Ti7VS24 (Cm) | r²SCAN+rVV10 (remark: the magnetic order is undecided) | net spin moment: 0.03 μB/atom
Sr7CaBi16O48 (No. 162) | HSE06 | net spin moment: 0.00 μB/atom
ZnVO3 (C2/c) | r²SCAN+U (remark: the magnetic order is undecided) | net spin moment: 0.20 μB/atom
Bi2Sb2Te3Se3 (No. 160) | r²SCAN+rVV10 | net spin moment: 0.00 μB/atom
YPdZn (P-62m) | r2SCAN | net spin moment: 0.00 μB/atom
Mg31NbC48 (No. 8) | r2SCAN | net spin moment: 0.00 μB/atom
Ag6ZnAl (P-6m2) | r2SCAN | net spin moment: 0.00 μB/atom
ordered ErGa0.5Al1.5 (No. 166) | r2SCAN (remark: 4f moments left out) | net spin moment: 0.00 μB/atom
Y4C2Cl (No. 166) | rev-vdW-DF2 | net spin moment: 0.00 μB/atom
Ca18ScGa17Se18S27 (No. 156) | vdW-DF-cx | net spin moment: 0.00 μB/atom
K2In2Sb3 (P21/c) | r²SCAN+rVV10 | net spin moment: 0.00 μB/atom
Pd5Zn2Al (Pbam) | r2SCAN | net spin moment: 0.00 μB/atom
HfRe2 (No. 194) | r2SCAN | net spin moment: 0.00 μB/atom
Sc3VO6 (No. 148) | r²SCAN+U (remark: the magnetic order is undecided) | net spin moment: 0.20 μB/atom
Y3Ni6Si5 (Immm) | r2SCAN | net spin moment: 0.00 μB/atom
DyHfN2 (No. 166) | r2SCAN (remark: 4f moments left out) | net spin moment: 0.00 μB/atom
La3Cu4Sn4 (No. 71) | r2SCAN | net spin moment: 0.00 μB/atom
Pb7CuSn24Te32 (Cm) | HSEsol | net spin moment: 0.00 μB/atom
MgTi3N4 (Pm-3m) | r2SCAN | net spin moment: 0.00 μB/atom
RhCu3 (I4/mmm) | r2SCAN | net spin moment: 0.00 μB/atom
MgCd2Se3 (No. 44) | HSE06 | net spin moment: 0.00 μB/atom
ScSCl (Pmmn) | optB86b-vdW | net spin moment: 0.00 μB/atom
NiCuBi2 (P-3m1) | r2SCAN | net spin moment: 0.00 μB/atom
BeCdGe2As4 (No. 82) | HSE06 | net spin moment: 0.00 μB/atom
NaCaYCdF8 (I-4m2) | r2SCAN | net spin moment: 0.00 μB/atom
Sc2TeSe2 (No. 71) | HSE06 | net spin moment: 0.00 μB/atom
ZrVMo (Imma) | r2SCAN | net spin moment: 0.00 μB/atom
NiBi3 (No. 62) | r²SCAN+rVV10 | net spin moment: 0.00 μB/atom
TiV3O6 (No. 146) | r2SCAN (remark: the magnetic order is undecided) | net spin moment: 0.00 μB/atom
MnMo3Sb4O4F36 (P1) | r²SCAN+rVV10 (remark: the magnetic order is undecided) | net spin moment: 0.02 μB/atom
Li12Mo5O17 (No. 2) | r2SCAN | net spin moment: 0.00 μB/atom
Sc3Ni2 (P-1) | r2SCAN | net spin moment: 0.00 μB/atom